crystal & case & theory & remark & lowest formation energy plus long-range migration barrier (charge +1) [eV] \\
\hline
H interstitial in amorphous Sn-Zn-O (Sn:Zn = 1:1) & E$_F$ at CBM, ½H$_2$ as reference state, 155-atom structure no. 6 & DFT-HSE06 & a learned potential made the glass; the activation energy is too high, to judge by measurements on In-Ga-Zn oxides & 0.01 \\
H_i defect in amorphous In-Ga-Mg oxide, cation ratio In:Ga:Mg = 1:1:1 & E$_F$ at CBM, ½H$_2$ as reference state, 154-atom structure no. 2 & DFT-HSE06 & a learned potential made the glass; the activation energy is too high, to judge by measurements on In-Ga-Zn oxides & 0.61 \\
H_i defect in amorphous In-Ga-Zn oxide, cation ratio In:Ga:Zn = 5:1:3 & E$_F$ at CBM, ½H$_2$ as reference state, 168-atom structure no. 2 & HSE06 (relaxed in HSE06) & a learned potential made the glass; the activation energy is too high, to judge by measurements & -0.06 \\
H_i defect in amorphous In-Hf-Zn oxide, cation ratio In:Hf:Zn = 3:1:2 & E$_F$ at CBM, ½H$_2$ as reference state, 145-atom structure no. 1 & DFT-r2SCAN & a learned potential made the glass; the activation energy is too high, to judge by measurements on In-Ga-Zn oxides & 0.25 \\
interstitial H in amorphous In-Ga-Zn oxide (In:Ga:Zn = 3:1:1) & 168-atom sample no. 2, Fermi level at the conduction band minimum, against ½H2 & DD-PBE0 & a learned potential made the glass; the activation energy is too high, to judge by measurements & 0.29 \\
H interstitial in amorphous Sn-Zn-O (Sn:Zn = 1:2) & E$_F$ at CBM, ½H$_2$ as reference state, 154-atom structure no. 1 & DFT-r2SCAN & a learned potential made the glass; the activation energy is too high, to judge by measurements on In-Ga-Zn oxides & -0.14 \\
interstitial H in amorphous In-Si-Zn oxide (In:Si:Zn = 3:1:2) & 145-atom sample no. 1, Fermi level at the conduction band minimum, against ½H2 & HSE06 (relaxed in HSE06) & a learned potential made the glass; the activation energy is too high, to judge by measurements on In-Ga-Zn oxides & 0.25 \\